Task: estimate the r²SCAN result for a (100)-oriented Zr2Rh2In surface (space group P4/mbm) (7.5-Å-thick slab).
Answer: average nearest-neighbor distance ⟨d_NN⟩ 2.716 Å, film thickness t from the outermost nuclear positions 5.822 Å and min. internuclear distance 2.639 Å